DFT results

At the DD-PBE0 on HSE06 geometries level, N on O's site next to a vacancy of O in InGaZnO4 (P2/m) (Ga and Zn ordered in rows, charge 0, spin 1/2, on the O site with 2 Ga and 2 Zn at a mean 1.99 Å and the O site with 2 Ga and 2 Zn at a mean 2.03 Å, about C1 symmetry, nucleus: In with 6 O at 2.16 to 2.24 Å, 4.85 Å from the atom with the most spin) (remark: this charge is never the stable one) shows a quadrupolar coupling constant C$_Q$ of ¹¹⁵In of 187 MHz and an integrated spin magnetization in the atom's Voronoi volume of 0.002 electrons. At the PBEsol on HSE06 geometries level, nitrogen on the oxygen site in bixbyite indium(III) oxide (charge 0, spin 1/2, about C1 symmetry, nucleus: In with 5 O at 2.10 to 2.21 Å and 1 N at 2.48 Å, 2.48 Å from the atom with the most spin) shows a quadrupolar coupling constant C$_Q$ of ¹¹⁵In of -104 MHz and an integrated spin magnetization in the atom's Voronoi volume of 0.018 electrons.